Computed values

Bi12MnO20 [#5] / r²SCAN+U / specific heat capacity at constant volume c_V (T = 298 K): 0.240 J/(g K)
α-VO(SO4) / r²SCAN+U+rVV10 / specific heat capacity at constant volume c_V (T = 298 K): 0.673 J/(g K)